{"formula": "Au3TeSe3Br", "sg": "#160", "xc": "HISS", "calculated E_g [eV]": 1.61}
{"formula": "BaSrCu3O5", "sg": "#38", "xc": "AM05", "atomic volume [Å³ per atom]": 14.0}